{"formula": "BiMoO4F", "sg": "C2/m", "xc": "DFT (r2SCAN)", "elastic tensor component C46 [GPa]": 0.7}
{"formula": "Co2Ge", "sg": "P4/nmm", "xc": "DFT (r2SCAN)", "ωp [eV]": 4.47, "vF,rms [×10⁵ m/s]": 3.66, "figure of merit ρ0λ [×10⁻¹⁶ Ω m²]": 11.5, "smallest intraband plasma frequency [eV]": 3.83, "largest principal value of ωp [eV]": 4.75, "ρ × λ (best axis) [×10⁻¹⁶ Ω m²]": 10.0}
{"formula": "AlAgCsF6", "sg": "Pnma", "xc": "DFT (r2SCAN)", "Vzz at the Al nucleus [×10²¹ V/m²]": 1.70, "quadrupole asymmetry parameter for aluminum": 0.19, "magnitude of CQ(Al) [MHz]": 6.02, "max. NQR freq. (Al) [MHz]": 1.79}
{"formula": "GeSbS", "sg": "Pnna", "xc": "r²SCAN+rVV10 shifted to the HSE06 gap", "computed onset–gap separation (E_onset − E_gap) [eV]": 0.08, "absorption threshold for vertical transitions at α = 10 μm⁻¹ [eV]": 2.31, "direct absorption coefficient at 589 nm [per μm]": 0.00, "ideal PCE at 0.5 μm absorber thickness (direct transitions only) [%]": 19.3}
{"formula": "Au4ScY3", "sg": "P4/mmm", "xc": "DFT (r2SCAN)", "average Y Bader charge [e]": 1.73, "average Sc Bader charge [e]": 1.65, "average Au Bader charge [e]": -1.71}
{"formula": "HfSr2Te4", "sg": "Pbam", "xc": "r²SCAN+rVV10", "computed Eg (direct) [eV]": 0.66, "computed band-gap energy (incl. SOC) [eV]": 0.49}
{"formula": "CoO2F2", "sg": "P2/c", "xc": "r²SCAN+U+rVV10", "bulk-to-shear modulus ratio": 2.15, "P-wave velocity VP [km s⁻¹]": 3.60, "transverse speed of sound [km s⁻¹]": 1.93, "mean acoustic wave velocity [km s⁻¹]": 2.15, "Debye characteristic temperature [K]": 269, "minimal lattice thermal conductivity (k_min) [W m⁻¹ K⁻¹]": 0.73}
{"formula": "AlLaBa2Se5", "sg": "Cmc21", "xc": "r²SCAN+rVV10", "elastic tensor component C44 [GPa]": 15.7, "elastic tensor component C55 [GPa]": 33.8, "elastic tensor component C66 [GPa]": 23.7}
{"formula": "Ni6MoHf", "sg": "P-6m2", "xc": "DFT (r2SCAN)", "elastic tensor component C11 [GPa]": 366, "elastic tensor component C12 [GPa]": 164, "elastic tensor component C13 [GPa]": 145, "elastic tensor component C33 [GPa]": 389, "elastic tensor component C44 [GPa]": 70.6}
{"formula": "Al4NiLaGe2", "sg": "R-3m", "xc": "DFT (r2SCAN)", "ωp [eV]": 3.19, "vF,rms [×10⁵ m/s]": 6.49, "figure of merit ρ0λ [×10⁻¹⁶ Ω m²]": 33.3, "smallest intraband plasma frequency [eV]": 2.37, "largest principal value of ωp [eV]": 3.52, "ρ × λ (best axis) [×10⁻¹⁶ Ω m²]": 27.0}
{"formula": "Fe9ZrLa2", "sg": "R-3m", "xc": "DFT (r2SCAN)", "ρ × λ (worst axis) [×10⁻¹⁶ Ω m²]": 22.7, "transport spin polarisation [%]": 13}
{"formula": "C8H8DyNO9", "sg": "P-1", "xc": "r²SCAN+rVV10", "mean Bader basin volume V_Bader of N [Å^3]": 13.4, "mean Bader basin volume V_Bader of H [Å^3]": 3.6, "mean Bader basin volume V_Bader of Dy [Å^3]": 12.8, "mean Bader basin volume V_Bader of C [Å^3]": 7.8, "mean Bader basin volume V_Bader of O [Å^3]": 16.2}
{"formula": "Pa6CCl15", "sg": "I4mm", "xc": "r²SCAN+rVV10", "total spin mag. moment incl. SO coupling [μB per formula unit]": 2.80}
{"formula": "Rh6SrSi4", "sg": "P-6m2", "xc": "DFT (r2SCAN)", "incompressibility [GPa]": 199}
{"formula": "Pb3O5C", "sg": "Pnma", "xc": "r²SCAN+rVV10", "electron effective mass along b [mₑ]": 0.51, "effective electron mass in the c direction [mₑ]": 0.75, "a-axis electron effective mass [mₑ]": 0.88}
{"formula": "CoBaBr4", "sg": "I41/amd", "xc": "r²SCAN+U+rVV10", "closest Co–Br contact distance [Å]": 2.41, "closest Ba–Br contact distance [Å]": 3.26}
{"formula": "MgMnP2O7", "sg": "P-1", "xc": "hybrid DFT (HSE06)", "computed E_gap [eV]": 5.25}
{"formula": "RuC4O4", "sg": "Ibam", "xc": "r²SCAN+rVV10", "energy separation between the two highest valence bands [eV]": 0.67}
{"formula": "Ra3U2N6", "sg": "I4/mmm", "xc": "DFT (r2SCAN)", "D(EF) with spin-orbit interaction [per eV per atom]": 0.26}
{"formula": "Bi2InK3", "sg": "Ibam", "xc": "r²SCAN+rVV10", "closest In–Bi contact distance [Å]": 2.99, "closest K–Bi contact distance [Å]": 3.53}
{"formula": "Ag2PuF6", "sg": "Immm", "xc": "r²SCAN shifted to the HSE06 gap", "real part of the refractive index for E ∥ a at 589 nm": 1.71, "refractive index at 589 nm for light polarized along b": 1.76, "c-axis refractive index at 589 nm": 1.80}
{"formula": "SrPtCu4", "sg": "P-6m2", "xc": "DFT (r2SCAN)", "volume [Å³/atom]": 16.2}
{"formula": "La2PdPt3Sn2", "sg": "P3m1", "xc": "DFT (r2SCAN)", "D(EF) with spin-orbit interaction [per eV per atom]": 0.54}
{"formula": "Al2Ni2La", "sg": "P4/nmm", "xc": "DFT (r2SCAN)", "lanthanum 5d occupation number per atom": 2.3, "lanthanum 5d band centre (filled states only, Fermi level at zero) [eV]": -2.46, "lanthanum 4f occupation number per atom": 0.2, "lanthanum 4f band centre (filled states only, Fermi level at zero) [eV]": -1.71, "nickel 3d occupation number per atom": 8.9, "nickel 3d band centre (filled states only, Fermi level at zero) [eV]": -1.93}